DFT results

Calculations on holes in the valence band of Zn2MgBaF8 (P-1, #2) with r2SCAN with spin–orbit coupling yield a Seebeck coefficient at 300 K (doping 1e+18 per cm³) of 739 μV/K, a Seebeck coefficient at 300 K (doping 1e+19 per cm³) of 541 μV/K, a Seebeck coefficient at 300 K (doping 1e+20 per cm³) of 346 μV/K and a Seebeck coefficient at 300 K (doping 1e+21 per cm³) of 169 μV/K.